First-principles data

| Formula | Case | Method | Remark | Initial-state O 1s core-level binding energy shift relative to the O average in the defect-free film [eV] | Initial-state O 1s core-level shift (CLS) from the same atom's binding energy in the pristine structure [eV] |
|---|---|---|---|---|---|
| InGaZnO4 in a low-density amorphous state at 5.24 g/cm³ | O atom (bonded to 2 In and 1 Zn; 2.34 Å from the defect) at an O vacancy holding one H (charge -1; as H on metal; the missing O was bonded to 2 In and 1 Zn; nearest metals In at 1.6 Å, In at 1.8 Å, Zn at 2.2 Å, Zn at 2.6 Å and In at 3.4 Å) | r2SCAN meta-GGA | not checked against measurements; a learned potential made the glass; metals trap two of the electrons, and in HSE06 such forms are almost never as stable as charge +1; without the cell's charged background, about 0.2 eV higher per unit of positive charge; with the core hole its sign may differ | -0.89 | -0.42 |